In2AlGaO6 in Pm; HSE06+D3(BJ)-ATM; calculated band gap 3.22 eV
maldonite (Au2Bi); DFT-PBEsol (remark: doubtful); density of states within about 0.4 eV of the Fermi level 0.220 states/eV per atom
S-MgCuAl2, substitutional Co on the Cu site, 1/8 substitution; DFT-PBEsol; substitution energy -0.39 eV
rhombohedral ScSbSeTe2 in R3m, no. 160; HSE03; calculated band gap 1.25 eV